DFT results

Formula & Symmetry & Case & Functional & ΔV/V$_{0}$ [%] \\
\hline
YNbO4 & I-4m2 & at 4 GPa & PBEsol & -2.338 \\